First-principles data

r²SCAN+rVV10 predicts that Ag2BaSiTe2Se2 (space group C2) has an Ag RMS displacement per axis at 298 K of 0.204 Å, a Ba RMS displacement per axis at 298 K of 0.130 Å, a Si RMS displacement per axis at 298 K of 0.110 Å, a Te RMS displacement per axis at 298 K of 0.125 Å and a Se RMS displacement per axis at 298 K of 0.126 Å.